Computed values

When Si2CGe [R3m] is calculated with hybrid DFT (HSE06), the density of states within about 0.2 eV of the Fermi level is 0.116 states/eV per atom.
When SrAg [Pm-3m] is calculated with DFT (LDA), the density of states within about 0.2 eV of the Fermi level is 0.744 states/eV per atom and the mean Fermi velocity is 6.349 10⁵ m/s.
We ran DFT-PBEsol on SrCa2CuN [P4/mmm, tetragonal] and found that its density of states within about 0.2 eV of the Fermi level is 0.576 states/eV per atom, its shear modulus (Hill average) is 28.71 GPa, its Young's modulus (Hill average) is 71.91 GPa, its elastic constant C11 is 105.4 GPa, its elastic constant C12 is 23.62 GPa and its elastic constant C13 is 22.81 GPa.
When Sc2Si [P-3m1, trigonal] is calculated with revTPSS, the density of states within about 0.2 eV of the Fermi level is 1.233 states/eV per atom and the mean Fermi velocity is 2.075 10⁵ m/s.
We ran DFT-PBEsol on Li2PdAl [F-43m, cubic] and found that its density of states within about 0.2 eV of the Fermi level is 0.368 states/eV per atom, its mean Fermi velocity is 8.450 10⁵ m/s, its Drude plasma energy (mean over directions) is 7.437 eV and its resistivity times mean free path, ρλ (mean over directions) is 8.194 10⁻¹⁶ Ω m².
When Ti2NiGa [P4/mmm, tetragonal] (on the lattice of Sc2NiGa) is calculated with WC, the density of states within about 0.2 eV of the Fermi level is 1.364 states/eV per atom, the mean Fermi velocity is 1.719 10⁵ m/s, the spin polarisation near the Fermi level is 11.43 % and the largest spin moment on one atom is 0.314 μB.
We ran HISS on In2B2N2SbAs [Cm, monoclinic] and found that its density of states within about 0.2 eV of the Fermi level is 0.033 states/eV per atom.
We ran DFT (r2SCAN) on ZrAg5 [P4/mmm] and found that its density of states within about 0.2 eV of the Fermi level is 0.475 states/eV per atom, its Drude plasma energy (mean over directions) is 5.571 eV, its Drude plasma energy (in the basal plane) is 5.980 eV, its Drude plasma energy (along c) is 4.647 eV, its resistivity times mean free path, ρλ (mean over directions) is 11.76 10⁻¹⁶ Ω m² and its resistivity times mean free path, ρλ (in the basal plane) is 10.23 10⁻¹⁶ Ω m².
When LiFePb2O6 [R3, rhombohedral] is calculated with DFT (r2SCAN), the density of states within about 0.2 eV of the Fermi level is 0.279 states/eV per atom, the spin polarisation near the Fermi level is -72.34 % and the largest spin moment on one atom is 1.391 μB.
When ZrRh2Li [P4/mmm, tetragonal] is calculated with SCAN, the density of states within about 0.2 eV of the Fermi level is 0.440 states/eV per atom and the mean Fermi velocity is 5.207 10⁵ m/s.
We ran r²SCAN+D4 on In2Al3N2Sb3 [R3m] and found that its density of states within about 0.2 eV of the Fermi level is 0.201 states/eV per atom.
When B2 PdCu [Pm-3m] (-0.5% biaxial strain in the (111) plane) is calculated with hybrid DFT (HSE06), the density of states within about 0.2 eV of the Fermi level is 0.216 states/eV per atom, the mean Fermi velocity is 9.036 10⁵ m/s, the energy relative to the unstrained cell is 0.692 meV/atom and the mean in-plane stress, positive in tension is -1.621 GPa.
When Ru3Ir [Pmm2, orthorhombic] (on the lattice of Ru3Ni) is calculated with OFR2, the density of states within about 0.2 eV of the Fermi level is 0.730 states/eV per atom and the mean Fermi velocity is 6.296 10⁵ m/s.
We ran HISS+SOC on Ti2NbPd [Fm-3m, cubic] and found that its density of states within about 0.2 eV of the Fermi level is 0.881 states/eV per atom and its mean Fermi velocity is 3.367 10⁵ m/s.
We ran DFT (r2SCAN) on W3Fe [Cmmm, orthorhombic] and found that its density of states within about 0.2 eV of the Fermi level is 0.512 states/eV per atom, its mean Fermi velocity is 5.924 10⁵ m/s, its spin polarisation near the Fermi level is 21.17 % and its largest spin moment on one atom is 2.635 μB.
We ran r²SCAN+rVV10 on Sc3NiAu2 [P4/mmm, tetragonal] (on the lattice of Sc3NiZn2) and found that its density of states within about 0.2 eV of the Fermi level is 0.653 states/eV per atom.